First-principles data

| formula | symmetry | theory | heat of formation [eV atom⁻¹] |
|---|---|---|---|
| YRhSi2 | Cmcm | r²SCAN | -1.0 |
| AsCdInS | R3m | r2SCAN+rVV10 | -0.6 |
| AlRu2Y2 | Immm | r²SCAN | -0.5 |
| B2HfNb | Amm2 | r²SCAN | -0.8 |
| Pr2NBrCl2 | Ibam | r2SCAN+rVV10 | -2.3 |
| N2TeZr2 | P63/mmc | r²SCAN | -1.7 |
| Ge2Se3 | R-3m | r2SCAN+rVV10 | -0.2 |
| CoNi2Sc4 | R-3m | r²SCAN | -0.3 |
| GaNb3O9 | Pmc21 | r²SCAN | -2.6 |
| CdN2Ti3 | P63/mmc | r²SCAN | -1.4 |
| CaIn2O4 | Fd-3m | r2SCANh | -2.2 |
| CdF5In | C2/c | r²SCAN | -2.6 |
| AlHgInS4 | I-4 | r2SCAN+rVV10 | -0.8 |
| BaLiP | P63/mmc | r²SCAN | -1.1 |
| AsFMgSr | P4/nmm | r²SCAN | -2.3 |
| NiMn2S4 | Fd-3m | r²SCAN | -0.8 |